{"compound": "wurtzite AlN with Sc on 20.8% of the cation sites", "system": "stress-free, one quasi-random Al38Sc10N48 cell, single domain", "method": "hybrid DFT (HSE06)", "piezoelectric constant e33 [C/m²]": 2.08, "piezoelectric constant e31 [C/m²]": -0.69, "piezoelectric constant e15 [C/m²]": -0.28, "piezoelectric constant e31,f of a clamped film [C/m²]": -1.67}
{"compound": "Sc-doped polar orthorhombic Hf0.5Zr0.5O2 (Pca2₁) with Sc on 6.25% of cation sites and charge-compensating vacancies on 1.56% of O sites", "system": "stress-free, one quasi-random Hf15Zr15Sc2O63 cell, single domain, axis 1 the long one and 3 along the polarization as counted from fluorite", "method": "DFT (r2SCAN)", "remark": "not checked against measurements", "piezoelectric constant e33 [C/m²]": -1.17, "piezoelectric constant e31 [C/m²]": -1.58, "piezoelectric constant e32 [C/m²]": -1.50, "piezoelectric constant e15 [C/m²]": -0.25, "piezoelectric constant e24 [C/m²]": 0.66}